DFT (PBE) predicts that tetragonal U2BiH2 (I4/mmm, no. 139) has a density ρ of 13.16 g/cm³, an energy relative to the most stable decomposition products of -11 meV per atom, a cohesive energy of the solid of 4.08 eV/atom and a D(E_F) of 1.18 per eV per atom.